First-principles data

Crystal & System & Method & Remark & Result \\
\hline
clean α-Al$_2$O$_3$(0001) & C atom (bonded to 3 H and C) of intact adsorbed EtSH, surface coverage 0.73 nm⁻² & PBEsol ΔSCF on r²SCAN+rVV10 geometries & not checked against measurements & C 1s BE shift referenced to C with 3 H and one C as bonded neighbours in ethanethiol vapour -0.39 eV \\
α-cristobalite SiO$_2$(101) with 4.9 Q³ silanols/nm² & C atom (in C9H17HfN2O3; bonded to 3 H and N; one of 4 alike) of the adsorbed product of the step O-Hf(C5H5)(NMe2)2* + O3 → O-Hf(NMe2)2(C5H5O3)* (earlier: HfCp(NMe2)3 binds at O-H and loses NMe2 as HNMe2), surface coverage 0.61 nm⁻² & HSE06 ΔSCF on r²SCAN+rVV10 geometries & not checked against measurements; the product may have lower forms & C 1s BE shift with respect to C attached to 3 H and one N in the free CpHf(NMe2)3 molecule 0.31 eV \\
(2×2)-O_hcp/Ru(0001) at θ_O = 0.25 & C atom (bonded to 3 H and N; C-N 1.42 Å; one of 2 alike) of intact adsorbed HfCp(NMe2)3, surface coverage 0.99 nm⁻² & PBEsol ΔSCF on r²SCAN+rVV10 geometries & not checked against measurements & C 1s XPS chemical shift vs. gas-phase Hf(C5H5)[N(CH3)2]3 (C bonded to 3 H and N) after adding the surface's pre-adsorption work function -0.47 eV \\
bare Mo(110) & C atom (in CH3; bonded to 3 H, and to 3 Mo of the surface) of the adsorbed product of the step SiMe3* → SiMe2* + Me* (earlier: SiMe3(NMe2) dissociates at its bond to NMe2), coverage 0.89 per nm² & PBEsol ΔSCF on r²SCAN+rVV10 geometries & not checked against measurements; the product may have lower forms & C 1s core-level shift vs. C bound to 3 H and Si in gas-phase DMATMS after adding the work function of the adsorbate-free surface -0.64 eV \\
HfO$_2$(-111) (monoclinic, hydroxylated, 2.3 terminal OH nm⁻² + 2.3 bridging OH nm⁻²) & C atom (bonded to 3 H and C) of intact adsorbed BuPO3H2, surface coverage 0.76 nm⁻² & HSE06 ΔSCF on r²SCAN+rVV10 geometries & not checked against measurements; at best metastable, as a reacted form is lower & core-level C 1s binding-energy shift (relative to C bonded to 3 H and C in gaseous BuPO3H2) -0.92 eV \\
diamond cubic Si & indium–carbon complex (In$_\text{Si}$–C$_\text{i}$), charge -1, atom: C with 3 Si at 1.76 to 1.78 Å, part of the defect & HSE06 ΔSCF on r²SCAN geometries & such values missed their lab check; one k-point can split like atoms by about 0.3 eV & ΔE$_B$(C 1s) relative to C_Si (q = 0) -3.06 eV \\